Calculated properties

| Formula | Space group | Case | Theory | Remark | Result |
|---|---|---|---|---|---|
| a-InGaZnO (In:Ga:Zn = 1:3:2) | - | Zn atom (bonded to 4 O at 1.93 to 2.04 Å), pristine structure from quench run 1 | LAK on r²SCAN geometries | such values missed their lab check; a learned potential made the glass | ⁶⁷Zn quadrupole coupling C_Q (eQV_zz/h) 32.5 MHz |
| 4H-SiC | - | point defect Rh_{Si}, at a hexagonal (h) Si lattice site, total spin moment 0 μB in the +1 charge state and 1 μB in the 0 charge state | DD-r²SCAN | such values missed their lab check | relaxation energy in charge state +1, from the equilibrium geometry of charge state 0 0.32 eV; S (q = +1, from the q = 0 geometry) 4.5; effective phonon energy at charge +1, +1/0 configuration coordinate 61 meV; relaxation energy in charge state 0, from the equilibrium geometry of charge state +1 0.33 eV; S (q = 0, from the q = +1 geometry) 4.6; effective phonon energy at charge 0, +1/0 configuration coordinate 63 meV |
| Mo(C6H6)2 on amorphous Si2N2O with 1.7 NH2/nm², 3.4 OH/nm² and 3.4 NH/nm² | - | adsorbed as the whole molecule, 0.85 per square nanometre | r²SCAN+rVV10 | not checked against measurements; one small patch, and a learned potential made the glass; the surface is metastable, as it has a lower form | adsorbate binding energy E_b (more negative = stronger binding) -0.83 eV |
| gas-phase dissociative electron attachment e⁻ + Pd(allyl)(OH) → Pd(OH) + allyl⁻ | - | - | CCSD(T)//ωB97X-D3(BJ) | not checked against measurements | thermochemical threshold E_th(0 K) 2.58 eV |
| alpha-Al2O3 | R-3c | Ir on Al's site, net spin 1 μB at charge +1 and 0 μB at charge 0 | r²SCAN | this method missed its lab check | (+/0) donor level above the valence band 1.77 eV; donor ionization energy (+/0) 5.38 eV |
| structurally reorganized variant of NH2- and NH-bearing amorphous Si3N4 | - | recoil ejection of NH2 from the surface, surface-normal impulse toward the vacuum on all of NH2, linked to the slab by 1 N–Si bond, its N located 0.75 Å below the uppermost atom, 1.16 nm² cell at 0 K | r²SCAN+rVV10 on r²SCAN geometries | not checked against measurements; a learned potential made the glass | single-point removal energy of neutral NH2 with no geometry optimization 5.05 eV |
| a-InGaZnO4 cooled at a rate of 270 × 10¹² K/s | - | O atom (bonded to 3 In and 1 Zn; 3.07 Å from the defect) at an O vacancy holding two H (charge +2; as one H on metal and a hydroxyl; the missing O was bonded to 2 In and 2 Zn; nearest metals Zn at 1.7 Å, Zn at 1.9 Å, In at 2.9 Å, In at 3.4 Å and Ga at 3.5 Å) | r²SCAN | such values missed their lab check; a learned potential made the glass; includes a lasting rearrangement of the glass | oxygen-17 quadrupolar coupling C_Q -2.84 MHz; quadrupolar asymmetry parameter η_Q 0.41 |
| MnP-type NiSi | - | point defect Sc_{Ni} | r²SCAN | not checked against measurements | V_rel 14.1 Å3; formation energy sensitivity to equibiaxial tensile strain in the (001) plane, ∂E_form/∂ε -134 meV/%; strain derivative of the defect formation energy under uniaxial tension along [100] -43 meV/% |
| bare Cu(111) | - | Cl atom (bonded to B, and to Cu of the surface) of intact adsorbed BCl2, coverage 1.14 per nm² | PBEsol ΔSCF on r²SCAN+rVV10 geometries | its lab check passed, but had no case like this | Cl 2p3/2 BE (vs. E_F, one-point calibration to experiment) 199.08 eV |
| HfO2 with the monoclinic P21/c structure, Gd acceptors on 6.25% of the cation sublattice, O-site vacancies (1.56%) providing charge compensation | - | in-plane cell vectors of the polar phase's (111) plane scaled by +2% biaxial strain, own orientation of lowest energy, one special quasi-random Hf30Gd2O63 cell | DFT-LDA | not checked against measurements | smallest of the three pseudocubic lattice parameters 4.921 Å; pseudocubic lattice parameter b_pc, with a_pc ≤ b_pc ≤ c_pc 5.072 Å; longest pseudocubic lattice parameter 5.271 Å |
| rutile-phase TiO2 containing 1 Al in place of Ti and 1 F in place of O per 8 formula units | - | coherent epitaxial (101) film on SnO2, most stable of the arrangements tested, P1 structure, in the ideal rutile frame | r²SCAN+rVV10 | not checked against measurements; for one orientation of the dopants | cell length a 4.737 Å; cell length b 4.747 Å; c 2.918 Å; cell volume divided by the number of formula units 32.73 Å3; largest deviation of α, β or γ from 90° 3.7 deg |
| cubic GaSb | - | point defect P_{Ga} | G0W0 from r²SCAN + r²SCAN+rVV10 relaxation energies | an unsure finite-size correction; a charge may not be stable; spin-orbit coupling matters here, and is left out; not converged with the cell's size; not checked against measurements | (2+/+) double donor level above the valence band 0.20 eV |
| protolytic elimination of HF from WOF4 + CH3OH to form WO(CH3O)F3 in the gas phase | - | - | transition-state theory with Eckart tunneling on PBE0-D3(BJ)//ωB97X-D3(BJ) | the same calculation in ωB97M-V missed its lab check on rates | log₁₀ of the second-order rate constant (cm³ molecule⁻¹ s⁻¹) in the infinite-pressure limit at 100 °C -14.3; log₁₀ of the second-order rate constant (cm³ molecule⁻¹ s⁻¹) in the infinite-pressure limit at 200 °C -14.2; log₁₀ of the second-order rate constant (cm³ molecule⁻¹ s⁻¹) in the infinite-pressure limit at 300 °C -14.1; log₁₀ of the second-order rate constant (cm³ molecule⁻¹ s⁻¹) in the infinite-pressure limit at 400 °C -14.1 |
| a-SiO2 with a surface OH coverage of 4.1 per nm² | - | (1,3-cyclohexadiene)(p-cymene)ruthenium adsorbed on a full inhibitor layer of (dimethylamino)trimethylsilane (bound by SiMe3(NMe2) + H* → SiC3H9* + C2H7N; 2.8 per nm²), less one molecule per cell,, surface cell area 1.45 nm² | transition-state theory on HSE06-D3(BJ)//r²SCAN+rVV10 | not checked against measurements; one patch of a glass that a learned potential made; the slab has a lower form; with estimated vibrations | activation energy for molecular desorption from the Arrhenius equation at 250 °C 0.85 eV; log10[k_des,mol (s⁻¹)] at 150 °C 8.8; log10[k_des,mol (s⁻¹)] at 250 °C 10.8; log10[k_des,mol (s⁻¹)] at 350 °C 12.1 |
| a-InGaZnO (In:Ga:Zn = 1:1:4) | - | In atom (with a share of the trapped electrons; neighbours O at 2.07, 2.15 and 2.42 Å; nearest metal Zn at 2.80 Å; 2.72 Å from the defect) at interstitial H (charge -1; as a hydroxyl; nearest metals Zn at 2.5 Å, Zn at 2.6 Å, In at 2.7 Å, In at 2.8 Å and Zn at 2.9 Å) | LAK ΔSCF on r²SCAN geometries | not checked against measurements; a learned potential made the glass; it may ionize in a larger cell; metals trap two of the electrons, and in HSE06 such forms are almost never as stable as charge +1; without the cell's charged background, about 0.2 eV higher per unit of positive charge | ΔBE(In 3d) relative to the In mean in the defect-free film -0.52 eV |
| gas-phase dissociative electron attachment e⁻ + disilazane → SiH3NHSiH2⁻ + H | - | - | PBE0-D3(BJ)//ωB97X-D3(BJ) | not checked against measurements | thermochemical threshold E_th(0 K) 2.37 eV |